Simulation summary

Calculations on Li2TaNbSe6 (space group R-3, #148) with PBEsol (remark: doubtful) yield a near-Fermi-level density of states (DOS, window half-width ≈ 0.2 eV) of 0.136 states/eV per atom.
Calculations on Ru3Co (space group Pmm2, #25) with WC yield a near-Fermi-level density of states (DOS, window half-width ≈ 0.2 eV) of 1.036 states/eV per atom, a ⟨vF⟩ of 3.800 10⁵ m/s, a spin polarisation in the vicinity of the Fermi level of 1.32 % and a largest atomic spin magnetic moment of 0.482 μB.
With SCAN, we obtain for infinite-layer CaFeO2 (space group P4/mmm, #123) a near-Fermi-level density of states (DOS, window half-width ≈ 0.2 eV) of 0.279 states/eV per atom, a ⟨vF⟩ of 3.803 10⁵ m/s, a spin polarisation in the vicinity of the Fermi level of -64.33 % and a largest atomic spin magnetic moment of 3.390 μB.
With PBEsol, we obtain for NiHgO4 (space group Amm2, #38) a near-Fermi-level density of states (DOS, window half-width ≈ 0.2 eV) of 0.480 states/eV per atom, a spin polarisation in the vicinity of the Fermi level of -11.51 % and a largest atomic spin magnetic moment of 0.092 μB.
Calculations on bismuth disulfide (BiS2) (space group P63/mmc, #194) with LDA yield a near-Fermi-level density of states (DOS, window half-width ≈ 0.2 eV) of 0.844 states/eV per atom.
With WC, we obtain for thorium diantimonide (ThSb2) (space group P4/nmm, #129) a near-Fermi-level density of states (DOS, window half-width ≈ 0.2 eV) of 0.390 states/eV per atom.
With PBEsol, we obtain for VNbO4 (space group Cmmm, #65) a near-Fermi-level density of states (DOS, window half-width ≈ 0.2 eV) of 0.560 states/eV per atom, a spin polarisation in the vicinity of the Fermi level of 84.50 % and a largest atomic spin magnetic moment of 1.800 μB.
With r²SCAN, we obtain for SrRuSe3 (space group Imma, #74) a near-Fermi-level density of states (DOS, window half-width ≈ 0.2 eV) of 0.793 states/eV per atom.
With revPBE, we obtain for InAlO3 (space group Pm-3m, #221) (8 GPa) a near-Fermi-level density of states (DOS, window half-width ≈ 0.2 eV) of 0.245 states/eV per atom.
With r²SCAN, we obtain for Co3Ag (space group Pmmm, #47) (under biaxial strain of +1.5% in the (001) plane) a near-Fermi-level density of states (DOS, window half-width ≈ 0.2 eV) of 0.846 states/eV per atom, a ⟨vF⟩ of 3.604 10⁵ m/s, a spin polarisation in the vicinity of the Fermi level of -68.12 % and a largest atomic spin magnetic moment of 1.964 μB.
Calculations on molybdenum iron boride (Mo2FeB2) (space group P4/mbm, #127) (+1% axial strain in the [100] direction) with PBE yield a near-Fermi-level density of states (DOS, window half-width ≈ 0.2 eV) of 0.533 states/eV per atom, a spin polarisation in the vicinity of the Fermi level of -27.46 % and a largest atomic spin magnetic moment of 1.686 μB.
Calculations on CoNiSi2As2 (space group R3m, #160) (+2.4% shear, axes [1-100] and [11-20]) with WC yield a near-Fermi-level density of states (DOS, window half-width ≈ 0.2 eV) of 0.450 states/eV per atom.
Calculations on VZn2Al (space group P4/mmm, #123) (under biaxial strain of -1% in the (100) plane) with r²SCAN yield a near-Fermi-level density of states (DOS, window half-width ≈ 0.2 eV) of 0.302 states/eV per atom and a ⟨vF⟩ of 4.912 10⁵ m/s.
Calculations on TaTi3Si3Ge (space group Pm, #6) with optB88-vdW yield a near-Fermi-level density of states (DOS, window half-width ≈ 0.2 eV) of 0.608 states/eV per atom.
With PBEsol, we obtain for Hf4CN3 (space group Cmmm, #65) a near-Fermi-level density of states (DOS, window half-width ≈ 0.2 eV) of 0.243 states/eV per atom.
Calculations on MnVP2 (space group P-3m1, #164) with PBEsol yield a near-Fermi-level density of states (DOS, window half-width ≈ 0.2 eV) of 0.738 states/eV per atom, a ⟨vF⟩ of 2.510 10⁵ m/s, a spin polarisation in the vicinity of the Fermi level of -2.27 % and a largest atomic spin magnetic moment of 1.719 μB.